DFT results

| formula | case | functional | remark | result |
|---|---|---|---|---|
| bare Si(100) p(2×2) surface with tilted dimers | surface Si atom (bonded to 3 Si, and to Mo of the adsorbate; 0.1 Å below the adsorbate-free surface's top heavy atom) beside reacted Mo(CO)6 (split into C5MoO5 (on Si) and CO (on Si)), at a coverage of 0.85/nm² | HSE06 ΔSCF on r2SCAN+rVV10 geometries | its lab check passed, but had no case like this; other products may be lower | Si 2p3/2 BE (vs. E_vac of the adsorbate-free surface, one-point calibration to experiment) 104.58 eV; Si 2p3/2 CLS relative to the substrate component 0.29 eV |
| α-cristobalite SiO2(101) with 4.9 single silanols per nm² | Si atom (in C4H12NSi; bonded to 2 H and N, and to O of the surface) of the adsorbed product of the step O-H* + SiH2(NEt2)2 → O-SiH2(NEt2)* + HNEt2, coverage 0.61 per nm² | r2SCAN ΔSCF on r2SCAN+rVV10 geometries | its lab check passed, but had no case like this; the product may have lower forms | Si 2p3/2 BE (vs. E_vac of the adsorbate-free surface, one-point calibration to experiment) 107.43 eV; Si 2p3/2 CLS relative to the substrate component -1.22 eV; Si 2p3/2 initial-state shift vs. the substrate line -1.03 eV; final-state contribution to the Si 2p3/2 core-level shift relative to the substrate peak -0.19 eV |
| (111)-oriented CoSi2 with a bare surface ending in the atomic planes Si, Co, Si | surface Si atom (bonded to 3 Co and Si, and to Si of the adsorbate; level with the adsorbate-free surface's top heavy atom) beside intact adsorbed SiF2, at a coverage of 0.91/nm² | PBEsol ΔSCF on r2SCAN+rVV10 geometries | its lab check passed, but had no case like this | EB(Si 2p3/2) (EF = 0, calibrated to one experimental line) 99.01 eV; Si 2p3/2 CLS relative to the substrate component -0.56 eV |
| clean NiSi(010) slab (Miller indices referred to the Pnma cell with b shortest) | surface Si atom (bonded to 4 Ni and Si, and to C of the adsorbate; 0.1 Å above the adsorbate-free surface's top heavy atom) beside intact adsorbed EtCOOH, at a coverage of 0.89/nm² | r2SCAN ΔSCF on r2SCAN+rVV10 geometries | its lab check passed, but had no case like this; the thin slab distorts; the surface is metastable, as it has a lower form; at best metastable, as a reacted form is lower; a bond of the surface opens | EB(Si 2p3/2) (EF = 0, calibrated to one experimental line) 99.16 eV; Si 2p3/2 CLS relative to the substrate component -0.41 eV; Si 2p3/2 initial-state shift vs. the substrate line -0.47 eV; final-state contribution to the Si 2p3/2 core-level shift relative to the substrate peak 0.06 eV |